Calculated properties

Within HSE06 with r2SCAN's spin-orbit shift, the tin monosulfide/platinum ditelluride vdW heterojunction is found to have a calculated energy gap of PtTe$_{2}$ of 0.646 eV and a calculated energy gap of SnS of 2.13 eV.
Within HSE, CaMoN$_{3}$ (space group C2/m, monoclinic) is found to have a calculated smallest direct band-gap energy E$_{g}$,dir of 1.76 eV.
the Ca$_{2}$ZnN$_{2}$ (001) (I4/mmm)/magnesium boron nitride (10$\bar{1}$2) (P6$_{3}$/mmc) interface was studied in r2SCAN+rVV10, where its minimum distance across the interface d$_{min}$ equals 2.04 Å and its interface dipole potential step ΔV equals -0.739 eV.
Within r2SCAN+rVV10, the potassium cuprate(III) (010) (Cmcm)/molybdenum diselenide (0001) (P6$_{3}$/mmc) interface is found to have an ideal work of separation of 0.190 J/m^2, a minimum distance across the interface d$_{min}$ of 3.27 Å and an interface dipole potential step ΔV of -1.13 eV.
Within r2SCAN+rVV10, the nickel nitride (0001) (P6$_{3}$22)/tungsten (111) (Im$\bar{3}$m) interface is found to have an ideal work of separation of 4.93 J/m^2, a minimum distance across the interface d$_{min}$ of 2.30 Å and a Φ(Ni$_{3}$N) − Φ(W) of 1.15 eV.
Al$_{x}$Ga$_{1-x}$As (x = 0.875)/AlAs$_{1-x}$P$_{x}$ (x = 0.0625) on GaAs(110) was studied in HSE06 with spin–orbit coupling, where its conduction band step from Al$_{0.875}$Ga$_{0.125}$As to AlAs$_{0.9375}$P$_{0.0625}$ equals -0.0880 eV, its valence band step from AlAs$_{0.9375}$P$_{0.0625}$ to Al$_{0.875}$Ga$_{0.125}$As equals 0.113 eV, its calculated energy gap of Al$_{0.875}$Ga$_{0.125}$As equals 1.96 eV and its calculated energy gap of AlAs$_{0.9375}$P$_{0.0625}$ equals 1.99 eV.
the diplatinum silicide (101) (I4/mmm)/bismuth germanate (110) (I$\bar{4}$3d) interface was studied in r2SCAN+rVV10, where its minimum distance across the interface d$_{min}$ equals 1.64 Å and its interface dipole potential step ΔV equals -0.242 eV.
I4/mmm MoSi2(101) on P21/c As2Se3(010), fit 2 was studied in r2SCAN+rVV10, where its minimum distance across the interface d$_{min}$ equals 2.27 Å and its interface dipole potential step ΔV equals 0.322 eV.
the AuSn (10$\bar{1}$1) (P6$_{3}$/mmc)/V$_{3}$S (100) (I$\bar{4}$2m) interface, fit 3 was studied in r2SCAN+rVV10, where its ideal work of separation equals 2.55 J/m^2, its minimum distance across the interface d$_{min}$ equals 2.62 Å and its Φ(AuSn) − Φ(V$_{3}$S) equals 1.04 eV.
Within r2SCAN+rVV10, molybdenum (110) on top of trigonal boria-type boron oxide (01$\bar{1}$1) (remark: this method failed a lab check: a work of adhesion's change between two substrates) is found to have an ideal work of separation of 0.760 J/m^2, a work of adhesion W$_{ad}$ (at most 2γ_metal) of 0.759 J/m^2 and a Young's contact angle of 141 deg.
the zirconium germanate (001) (I4$_{1}$/a)/strontium selenide (100) (Fm$\bar{3}$m) interface was studied in r2SCAN+rVV10 with HSE06 band edges, where its valence band step from SrSe to ZrGeO$_{4}$ equals -3.14 eV and its conduction band step from SrSe to ZrGeO$_{4}$ equals -0.253 eV.
P63/mmc WB2(0001) on Fd-3m Mg2GeO4(111) was studied in r2SCAN+rVV10, where its minimum distance across the interface d$_{min}$ equals 2.03 Å and its interface dipole potential step ΔV equals -1.01 eV.
the HfIr$_{3}$ (100) (Pm$\bar{3}$m)/TiW (100) (Fd$\bar{3}$m) [bcc (100)] interface was studied in r2SCAN+rVV10, where its ideal work of separation equals 5.71 J/m^2, its minimum distance across the interface d$_{min}$ equals 2.32 Å and its Φ(HfIr$_{3}$) − Φ(TiW) equals 1.32 eV.
the TmMg (110) (Pm$\bar{3}$m)/zinc telluride (110) (F$\bar{4}$3m) interface was studied in r2SCAN+rVV10 (remark: this method failed a lab check: work of separation), where its ideal work of separation equals 1.57 J/m^2.
the sodium (110) (Im$\bar{3}$m)/molybdenum phosphide (10$\bar{1}$0) (P$\bar{6}$m2) interface, fit 3 was studied in r2SCAN+rVV10, where its ideal work of separation equals 1.67 J/m^2, its minimum distance across the interface d$_{min}$ equals 2.81 Å and its Φ(Na) − Φ(MoP) equals -2.52 eV.
the Ta$_{3}$AlC$_{2}$ (0001) (P6$_{3}$/mmc)/Rb$_{2}$HgO$_{2}$ (001) (I4/mmm) interface was studied in r2SCAN+rVV10, where its minimum distance across the interface d$_{min}$ equals 4.05 Å and its interface dipole potential step ΔV equals 2.12 eV.